GaAlP2 (P3m1), (11-20) surface, 5.7 Å film / HSE06+D3(BJ) / ionisation energy 6.19 eV
La2FeO2S2 (No. 12), (010) surface, 7.8 Å thick / GGA-PBEsol / ionisation energy 2.84 eV
Mg2CdZnO4 (P4mm), (110) surface, 11.1 Å film / GGA-PBEsol / ionisation energy 4.78 eV
magnesium zinc cadmium telluride (Mg3Zn2CdTe6) (No. 157), (10-10) surface, 20.1 Å thick / WC / ionisation energy 5.51 eV